Calculated properties

* bare Mo(110), surface Mo atom (bonded to 10 Mo, and to Cl of the adsorbate; level with the adsorbate-free surface's top heavy atom; one of 6 alike) beside intact adsorbed MoCl5, coverage 0.89 per nm²: RPBE ΔSCF on r2SCAN+rVV10 geometries (remark: its lab check passed, but had no case like this; may be in another magnetic state; at best metastable, as a reacted form is lower) EB(Mo 3d5/2) (EF = 0, calibrated to one experimental line) 227.70 eV, Mo 3d5/2 binding energy shift relative to the substrate peak -0.19 eV